Computed values

NiGeO2 (P1)
functional: r²SCAN+U
ρ_calc: 5.40 g/cm³

Zn₂SiTe₄ (I4̄), temperature: 300, grain: 20
functional: Boltzmann equation in r²SCAN
average lattice thermal conductivity at 300 K from the Boltzmann transport equation with r2SCAN: 5.35 W/(m K)
smallest eigenvalue of the κL tensor at 300 K (r2SCAN-BTE): 4.16 W/(m K)
κph anisotropy ratio (max/min, 300 K, r2SCAN-BTE): 1.43
mean relative phonon linewidth at 300 K (BTE, r2SCAN): 0.83 %
r2SCAN BTE coherent share of κ_lat at 300 K: 0.83 %
r2SCAN orientationally averaged lattice thermal conductivity κ_lat for 20 nm grains at 300 K: 1.51 W/(m K)

ordered Ba₀.₂₅Sr₀.₇₅O (Pm3̄m)
functional: r²SCAN+rVV10
electron density-of-states effective mass: 1.19 mₑ
valence-band DOS effective mass: 5.70 mₑ
minimum interband spacing to the next-higher band over near-edge electron states: 0.00 eV
effective electron mass mn* in the direction of lowest mass: 0.52 mₑ
maximum directional electron effective mass: 0.52 mₑ
splitting between the spin-up and spin-down conduction band minima: 0.00 eV

ZnCd₂Te₂Se (Cmc2₁)
functional: Boltzmann equation in the hybrid HSE06
ratio of coherences' conductivity κC to total lattice thermal conductivity at 300 K (Boltzmann equation, HSE06): 2.37 %
κL anisotropy (max/min) at 300 K from the HSE06 phonon BTE: 1.13
lattice contribution to the thermal conductivity at 300 K, minimized over direction (Boltzmann equation, HSE06 hybrid functional): 3.97 W/(m K)
mean relative phonon linewidth at 300 K (BTE, HSE06): 1.61 %
HSE06 lattice thermal conductivity κ_lat at 300 K, averaged over x, y and z: 4.21 W/(m K)